First-principles data

At the r2SCAN+rVV10 level, a 180° domain wall on the (100) plane of Pca2_1 ZrO₂ (with the tetragonal pattern reversed and the polar layers in register) (remark: not checked against measurements) shows a domain wall energy of 232.6 mJ/m², a DW motion barrier, whole wall one step, O crossing the cation plane of 23.7 mJ/m², a field that removes the barrier for the whole wall to move at 0 K (with oxygen crossing the cation plane) of 2.5 MV/cm, a polarization jump across the wall, with O passing through the cation plane of 132.8 μC/cm2 and an expansion normal to the domain wall of -6 pm.